Formula & System & Functional & Remark & net spin moment, q = +1 [μB] & Length of the shortest bond formed by the As atom, with O, charge state +1 [Å] & q_IAO(As), charge state +1 [e] \\
\hline
As-on-Si substitutional center near the interface of SiO2 with the polar basal planes of 4H-SiC & 2.5 Å into the amorphous SiO2 from interface 2, the C face, (000-1), of 4H-SiC against SiO2, at a site bonded to 1 C + 3 O & HSE06 & one site in one model; its depth differs with its charge & 0.00 & 1.671 & 1.90 \\